Calculated properties

r2SCAN+D3(BJ) predicts that the neutral S vacancy (site 4 of 5) in Mo₃S₅Se₃Sn (P3m1) (36-atom cell, from the pure elements) (remark: doubtful: the cells may differ in a second way, such as a distortion that only some of them made, so their differences needn't come from the stated change) has a ΔEf of -0.72 eV.
HSE06 hybrid DFT gives a neutral Au-on-Pd antisite (next to 2 Au and 10 Pd) in AuPd₈ (I4/mmm) (27-atom cell, Au-rich) (remark: doubtful: it includes the strain energy of another functional's geometry) a ΔEf of -0.28 eV.
r2SCAN meta-GGA predicts that a neutral interstitial N atom in In₅MgSe₈ (I-4m2) (28-atom cell, from the pure elements) has a ΔEf of 2.22 eV.
HSE06 hybrid DFT gives the neutral Cr vacancy in CrCsTe₂ (R3m) (28-atom cell, from the pure elements) (remark: doubtful: it includes the strain energy of another functional's geometry) a ΔEf of 3.85 eV.
DFT (PBEsol) gives a neutral Zn-on-Te antisite (next to 2 Cd and 2 Mg) in Mg2CdZnTe4 (Pmm2) (32-atom cell, from the pure elements) a ΔEf of 3.36 eV.
DFT (PBEsol) gives a neutral Al-on-Pt antisite in Al₄Ir₃Pt (P4/mmm) (32-atom cell, from the pure elements) a ΔEf of 2.18 eV.
rev-vdW-DF2 gives the neutral S vacancy (site 4 of 4) in Pb₄S₄Se₃Sn₃ (Cm) (42-atom cell, from the pure elements) (remark: doubtful: it includes the strain energy of another functional's geometry) a ΔEf of 2.43 eV.
SOGGA gives a neutral Al vacancy in BaAu2AlSn (P4/nmm) (30-atom cell, from the pure elements) (remark: doubtful: it includes the strain energy of another functional's geometry) a ΔEf of 1.52 eV.
BEEF-vdW predicts that the neutral Ge vacancy (site 11 of 15) in Ge₁₅Si (P1) (32-atom cell, Ge-rich) (remark: doubtful: it includes the strain energy of another functional's geometry) has a ΔEf of 1.76 eV.
r2SCAN meta-GGA gives a neutral Hf-on-Zr antisite in HfN₄Nb₂Zr (P-6m2) (32-atom cell, from the pure elements) a ΔEf of 0.11 eV.
HSE06 hybrid DFT predicts that a neutral Ti-on-Nb antisite (next to 8 Nb) in TiNb3 (Fm-3m) (32-atom cell, Ti-rich) (remark: doubtful: it includes the strain energy of another functional's geometry) has a ΔEf of 0.32 eV.
PET-MAD-S 1.6 (machine-learned potential) gives the neutral Ca vacancy in Ca₂N₂Rh (I4/mmm) (25-atom cell, from the pure elements) a ΔEf of 4.68 eV.